r2SCAN+rVV10 gives CdH6N2S in C2/c, monoclinic an enthalpy of formation of -0.41 eV/atom.
DFT (r2SCAN) gives MoO6PaSr in P-31c, trigonal an enthalpy of formation of -3.03 eV/atom.
DFT (r2SCAN) gives AgLaRh in Cmcm, orthorhombic an enthalpy of formation of -0.49 eV/atom.
DFT (r2SCAN) gives Cu6Pd12Sn in R-3, rhombohedral an enthalpy of formation of -0.16 eV/atom.
r2SCAN+rVV10 gives HgTl2S in R3m an enthalpy of formation of -0.27 eV/atom.
DFT (r2SCAN) predicts that FeNbTi3 in C2/m, monoclinic has an enthalpy of formation of 0.00 eV/atom.
DFT (r2SCAN) predicts that NaCaY(SO4)3 in R3c has an enthalpy of formation of -2.26 eV/atom.
DFT (r2SCAN) predicts that Cu7F12Sr in Im-3, cubic has an enthalpy of formation of -1.89 eV/atom.
r2SCAN+rVV10 gives BaBr9Cs3Pb2 in P-3m1, trigonal an enthalpy of formation of -1.71 eV/atom.
DFT (r2SCAN) predicts that LaPd3Y in Cmcm, orthorhombic has an enthalpy of formation of -0.85 eV/atom.
r2SCAN+rVV10 predicts that Cu2PuBr6 in P21/c has an enthalpy of formation of -1.06 eV/atom.
r2SCAN+rVV10 gives At4Ba4Te in C2/m, monoclinic an enthalpy of formation of -1.67 eV/atom.